First-principles data

## trigonal Ti$_{2}$Hf$_{2}$CN$_{3}$ (P3m1)
hybrid DFT (HSE06) results
electronic DOS in a window of about ±0.2 eV centered on the Fermi energy: 0.233 states/eV per atom

## tetragonal Ta-Ir-Rh-Zn compound TaIrRhZn (I-4m2), +1.5% uniaxial deformation along [001]
LAK results
electronic DOS in a window of about ±0.2 eV centered on the Fermi energy: 0.281 states/eV per atom
average v$_{F}$: 7.420 10⁵ m/s
strain-induced change in total energy: 1.966 meV/atom
applied uniaxial stress (σ > 0 for tension): 2.643 GPa

## orthorhombic ScZnGaSi (scandium zinc gallium silicide) (Pmmm)
DFT (PBEsol) results
electronic DOS in a window of about ±0.2 eV centered on the Fermi energy: 0.388 states/eV per atom
average v$_{F}$: 6.624 10⁵ m/s
shear modulus (VRH average): 49.82 GPa
VRH Young's modulus: 127.1 GPa
intraband plasma frequency ω$_{p}$ (isotropic average): 6.770 eV
direction-averaged ρλ: 9.436 10⁻¹⁶ Ω m²

## orthorhombic HfVC (hafnium vanadium carbide) (Fmmm)
DFT (PBEsol) results
electronic DOS in a window of about ±0.2 eV centered on the Fermi energy: 0.645 states/eV per atom
shear modulus (VRH average): 117.1 GPa
VRH Young's modulus: 297.3 GPa
intraband plasma frequency ω$_{p}$ (isotropic average): 4.195 eV
direction-averaged ρλ: 10.43 10⁻¹⁶ Ω m²
Poisson's ratio ν$_{H}$ in the Hill approximation: 0.269

## trigonal PtTiS$_{2}$Se$_{2}$ (P3m1), -3% uniaxial deformation along [1-100]
optB88-vdW results
electronic DOS in a window of about ±0.2 eV centered on the Fermi energy: 0.171 states/eV per atom
strain-induced change in total energy: 6.714 meV/atom
applied uniaxial stress (σ > 0 for tension): -3.392 GPa

## tetragonal ZrZn$_{2}$Ge (zirconium zinc germanide) (I4/mmm)
DFT (PBEsol) results
electronic DOS in a window of about ±0.2 eV centered on the Fermi energy: 0.514 states/eV per atom
average v$_{F}$: 4.726 10⁵ m/s
intraband plasma frequency ω$_{p}$ (isotropic average): 4.815 eV
ħω_p,ab: 4.802 eV
ħω_p,c: 4.839 eV
direction-averaged ρλ: 13.08 10⁻¹⁶ Ω m²

## cubic Mo-Zn compound MoZn$_{4}$ (Im-3m)
optB86b-vdW+SOC results
electronic DOS in a window of about ±0.2 eV centered on the Fermi energy: 0.681 states/eV per atom
largest atomic spin magnetic moment: 1.225 Bohr magnetons
magnitude of the largest atomic orbital magnetic moment: 0.011 Bohr magnetons

## cubic Ti-Pt-In compound TiPt$_{2}$In (Fm-3m)
r²SCAN+rVV10 results
electronic DOS in a window of about ±0.2 eV centered on the Fermi energy: 0.737 states/eV per atom
average v$_{F}$: 4.368 10⁵ m/s

## trigonal HfTaGaC (hafnium tantalum gallium carbide) (P-3m1), under biaxial strain of -1% in the (11-20) plane
rev-vdW-DF2 results
electronic DOS in a window of about ±0.2 eV centered on the Fermi energy: 0.288 states/eV per atom

## monoclinic TaNb$_{5}$N$_{3}$ (tantalum niobium nitride) (Cm)
hybrid DFT (HSE06) results
electronic DOS in a window of about ±0.2 eV centered on the Fermi energy: 0.291 states/eV per atom

## tetragonal Nb-Ru compound Nb$_{5}$Ru$_{3}$ (P4/mmm)
TASK results
electronic DOS in a window of about ±0.2 eV centered on the Fermi energy: 1.068 states/eV per atom

## NbNiCo4 (F-43m), on the lattice of NbIrCo4
HSEsol results
electronic DOS in a window of about ±0.2 eV centered on the Fermi energy: 0.544 states/eV per atom
electron spin polarization in an energy window around E$_{F}$: -57.35 %
largest atomic spin magnetic moment: 2.109 Bohr magnetons

## SrRhSi6 (P4/mmm), on the lattice of SrRhAl6
DFT (r2SCAN) results
remark: doubtful: a control may not isolate what it is meant to, or may not be quite as described
electronic DOS in a window of about ±0.2 eV centered on the Fermi energy: 0.282 states/eV per atom

## 1T-TaSe$_{2}$ (P-3m1), +2% axial strain along [1-100] at fixed cross-section
DFT-LDA results
electronic DOS in a window of about ±0.2 eV centered on the Fermi energy: 0.496 states/eV per atom
average v$_{F}$: 5.590 10⁵ m/s
strain-induced change in total energy: 3.637 meV/atom
applied uniaxial stress (σ > 0 for tension): 2.953 GPa

## hexagonal Rh-Cu-Al compound RhCuAl$_{2}$ (P6$_{3}$mc)
DFT (PBEsol) results
electronic DOS in a window of about ±0.2 eV centered on the Fermi energy: 0.381 states/eV per atom
shear modulus (VRH average): 57.38 GPa
VRH Young's modulus: 152.6 GPa
elastic stiffness coefficient c$_{11}$: 249.5 GPa
elastic stiffness coefficient c$_{12}$: 91.07 GPa
elastic stiffness coefficient c$_{13}$: 110.7 GPa

## cubic Ag-Sn compound AgSn$_{2}$ (Fm-3m), under biaxial strain of +0.8% in the (111) plane
vdW-DF results
remark: doubtful
electronic DOS in a window of about ±0.2 eV centered on the Fermi energy: 0.611 states/eV per atom
average v$_{F}$: 9.357 10⁵ m/s

## tetragonal Ba-Cd-In compound BaCdIn$_{3}$ (I-4m2), +2% axial strain along [100] at fixed cross-section
hybrid DFT (HSE06) results
electronic DOS in a window of about ±0.2 eV centered on the Fermi energy: 0.292 states/eV per atom
strain-induced change in total energy: 2.538 meV/atom
applied uniaxial stress (σ > 0 for tension): 1.317 GPa

## CaZrBi2 (R-3m), -1.2% uniaxial strain along [1-100]
r²SCAN+SOC results
electronic DOS in a window of about ±0.2 eV centered on the Fermi energy: 0.264 states/eV per atom
average v$_{F}$: 5.245 10⁵ m/s

## rhombohedral YTaC$_{2}$ (yttrium tantalum carbide) (R-3m)
hybrid DFT (HSE06) results
electronic DOS in a window of about ±0.2 eV centered on the Fermi energy: 0.115 states/eV per atom

## tetragonal WRu$_{2}$Si (tungsten ruthenium silicide) (P4/mmm)
WC results
electronic DOS in a window of about ±0.2 eV centered on the Fermi energy: 0.575 states/eV per atom
average v$_{F}$: 5.263 10⁵ m/s

## hexagonal BaAgGe (barium silver germanide) (P-6m2)
OFR2 results
electronic DOS in a window of about ±0.2 eV centered on the Fermi energy: 0.924 states/eV per atom
average v$_{F}$: 3.227 10⁵ m/s

## monoclinic Ta-Li compound Ta$_{2}$Li (P2$_{1}$/m), at 5 gigapascals
hybrid DFT (HSE06) results
electronic DOS in a window of about ±0.2 eV centered on the Fermi energy: 0.760 states/eV per atom

## cubic W-Al compound W$_{3}$Al (Pm-3n)
hybrid DFT (HSE06) results
electronic DOS in a window of about ±0.2 eV centered on the Fermi energy: 0.302 states/eV per atom

## tetragonal Sr-Au-Zn-Sn compound SrAuZn$_{2}$Sn (I4mm)
r²SCAN+SOC results
electronic DOS in a window of about ±0.2 eV centered on the Fermi energy: 0.336 states/eV per atom

## tetragonal Hf-Rh-Pd-Zn compound HfRhPdZn (I-4m2), at the lattice parameters of HfRhNiZn
mBEEF results
electronic DOS in a window of about ±0.2 eV centered on the Fermi energy: 0.268 states/eV per atom
average v$_{F}$: 7.242 10⁵ m/s

## tetragonal Mg$_{2}$Os$_{2}$P (magnesium osmium phosphide) (P4/mbm)
TM results
electronic DOS in a window of about ±0.2 eV centered on the Fermi energy: 0.260 states/eV per atom

## hexagonal AuCoTe$_{2}$ (gold cobalt telluride) (P6$_{3}$/mmc)
DFT-LDA results
remark: doubtful
electronic DOS in a window of about ±0.2 eV centered on the Fermi energy: 0.547 states/eV per atom

## rhombohedral Ga$_{2}$InBAs$_{4}$ (R3m), under biaxial strain of -0.8% in the (0001) plane
DFT (r2SCAN) results
electronic DOS in a window of about ±0.2 eV centered on the Fermi energy: 0.029 states/eV per atom
strain-induced change in total energy: 1.376 meV/atom
avg. in-plane stress (+ = tension): -1.279 GPa

## orthorhombic TaWMo$_{2}$P$_{4}$ (tantalum tungsten molybdenum phosphide) (Fmm2)
hybrid DFT (HSE06) results
electronic DOS in a window of about ±0.2 eV centered on the Fermi energy: 0.313 states/eV per atom

## monoclinic MoP$_{2}$ (molybdenum phosphide) (C2/m)
BEEF-vdW results
electronic DOS in a window of about ±0.2 eV centered on the Fermi energy: 0.246 states/eV per atom

## tetragonal Cd-Ag-Zn compound Cd$_{2}$AgZn (P4mm), at the lattice parameters of Au$_{2}$AgZn
DFT-LDA results
electronic DOS in a window of about ±0.2 eV centered on the Fermi energy: 0.194 states/eV per atom

## rhombohedral Al$_{4}$InN$_{4}$As (R3m)
DFT (PBEsol) results
remark: doubtful
electronic DOS in a window of about ±0.2 eV centered on the Fermi energy: 0.141 states/eV per atom